First-principles data

Q: What does rVV10 give for orthorhombic MgCd2Pb3O6 (space group Imm2) (remark: doubtful: the cell and its end members may not have kept one structure)?
A: The energy of mixing from CdPbO2 and MgPbO2 in the P4mm structure is 18.37 meV/atom.